cubic Fe (Im-3m), C interstitial, ferromagnetic, energetically preferred site, C with 6 Fe neighbors / RPBE / shortest C-Fe distance: 1.78 Å / distance of C from the nearest ideal Fe site: 1.43 Å